Simulation summary

4H-SiC, Si_C-Hᵢ, 4H polytype, charge 0, spin 1/2, on the hexagonal site of C, about Cs symmetry, nucleus: Si with 1 H at 1.66 Å and 4 Si at 2.15 to 2.19 Å, part of the defect, 1.66 Å from the atom with the most spin by HSE (remark: this charge is never the stable one; the isotropic part lacks core polarization) → principal ²⁹Si hyperfine value (smallest in size) -18.1 MHz, principal ²⁹Si hyperfine value (middle in size) -23.4 MHz, principal ²⁹Si hyperfine value (largest in size) -53.6 MHz
hcp Re, r2SCAN structure by HSE (remark: the lattice has imaginary phonons at 295 K in one or more functionals) → product ρλ of resistivity and mean free path (constant mean free path, along a) 7.81 ×10⁻¹⁶ Ω m², product ρλ of resistivity and mean free path (constant mean free path, along c) 4.57 ×10⁻¹⁶ Ω m², product ρλ of resistivity and mean free path (constant mean free path, from the conductivity's mean over directions) 6.32 ×10⁻¹⁶ Ω m²
an O vacancy near the interface of HfO2/SiO2 on Si(001), 0.5 Å into the amorphous SiO2 from interface 2, the first interface of SiO2 with HfO2, at a site bonded to 2 Hf + 1 Si by r²SCAN (remark: one site in one model; the defect moves or rebonds away from this site; the same calculation in HSE06 missed its lab check) → transition level above valence band of Si (+2/0) 0.67 eV
reaction W((CH3)3CN)2(N(CH3)2)* → W((CH3)3CN)2* + N(CH3)2* on W(110) by rev-vdW-DF2 → W-N distance in the transition state (breaking bond) 2.59 Å, magnitude of the transition state's imaginary frequency (rigid slab) 88 cm-1, net Bader charge on the adsorbate in the transition state -1.42 e, zero-point correction to the forward barrier -0.07 eV
Al₀.₂₅Ga₀.₇₅N(0001) with an overlayer of Al₂O₃, O atom (bonded to 3 Al at 1.75 to 1.83 Å; 2.4 Å from the defect's centre; 1.3 Å into the amorphous Al2O3 from the interface at the N face (000-1) of Al0.25Ga0.75N) at an O vacancy (charge 0; 2.9 Å into the amorphous Al2O3 from the interface at the N face (000-1) of Al0.25Ga0.75N) in a stack by r2SCAN ΔSCF on HSE06 geometries (remark: atoms' shifts narrowly missed their lab check; one small model of the interface; the glass has partly ordered) → core-level O 1s binding-energy shift (relative to the mean line inside the amorphous Al2O3 without the defect) 0.60 eV
hydrogenated amorphous silicon nitride (a-SiN:H, 20 at.% H, Si₄₄N₆₂H₂₆ supercell), one NH3 molecule, at one cell's bottleneck, in a ring of 6 Si and 6 N atoms, centred 0.63 Å from the nearest atom of the undisturbed glass, closest contact H to N 1.76 Å by rev-vdW-DF2 on r2SCAN+rVV10 geometries (remark: not checked against measurements; the glass is a bond-switching model; for the intact gas, which may also react with the glass) → barrier to permeation (highest point of the easiest path through the glass, relative to the free gas) 1.68 eV, barrier to diffusion (highest point of the easiest path through the glass, relative to the lowest site) 2.49 eV
amorphous SiO2 with 4.1 OH per nm², reaction MoOF4 → MoOF3* + F* at a full inhibitor layer of bis(dimethylamino)dimethylsilane (bound by SiMe2(NMe2)2 + H* → SiC4H12N* + C2H7N; 2.1 per nm²), less one molecule per cell,, 1.45 nm² cell by rev-vdW-DF2//r2SCAN+rVV10 (remark: not checked against measurements; one patch of a glass that a learned potential made; the reference layer relaxed to a lower form; the slab has a lower form) → transition-state energy (relative to the separated reactants) 1.20 eV, shift of the transition-state energy by the inhibitor (inhibited less uninhibited surface, each at its best site) 1.26 eV, reaction energy (from the separated reactants to the adsorbed products) -0.65 eV
reaction Mo((CH3)3CN)(NH3)* → Mo((CH3)3CN)(NH2)* + H* on Mo/N-terminated β-Mo2N(001) by optB88-vdW//rev-vdW-DF2 (remark: this method puts whole depositions too far uphill; the program warned about an electronic state) → reaction energy (each species adsorbed separately) -1.39 eV
Mo(110) precovered with 0.5 ML O in threefold hollow sites (2×1), with 10.7 Cl/nm² then adsorbed, reaction HCl(g) → Cl(surface) + 1/2 H2(g), 1.12 nm² cell by RPBE//r2SCAN+rVV10 (remark: r2SCAN+rVV10 missed its lab check; a rebuilt layer, which a real surface needn't reach) → mean reaction energy (from zero up to this coverage) -0.27 eV
the aqueous cleavage of the In-O bond of In(OH)2(H2O)-OSn(OH)3 (a cluster model of an oxide of In, Ga, Zn or Sn, such as IGZO or ITO) by oxalic acid, 3 further explicit waters, etchant at 1 mol/L, a path on which the metal first binds the new group by ωB97M-V/SMD//B3LYP-D4 (remark: this method missed its lab check; no saddle was found, so a constrained structure stands in for it; includes the metal's uptake of water; the metal may hold too few waters; forms with a further bridge, which can be much lower, were left out) → electronic energy of the second transition state relative to the separated reactants (In-O forms) -88.6 kJ/mol
dissociation of adsorbed CH₃N into adsorbed CH₂N and an adsorbed H atom on Si-terminated PtSi(011) (axes b < a < c) by optB88-vdW//rev-vdW-DF2 (remark: the same calculation in rev-vdW-DF2 missed its lab check; the surface itself rearranges) → activation barrier from the adsorbed reactant 0.63 eV
non-crystalline Al₂O₃ with 7.2 surface OH groups per square nanometer, reaction C4H11O3Si* + H* → C4H10 + H2O3Si* at a full inhibitor layer of butyltrihydroxysilane (bound by Si(nBu)(OH)3 + OH* → SiC4H11O3* + H2O; 3.6 per nm²), 1.11 nm² cell by ωB97M-V//r2SCAN+rVV10 (remark: r2SCAN+rVV10 missed its lab check on layers' densities and losses; one patch of a glass that a learned potential made; the slab has a lower form) → reaction energy (to the adsorbed products) -0.44 eV, reaction energy (to the separated products) 0.00 eV, desorption energy of the gaseous product 0.44 eV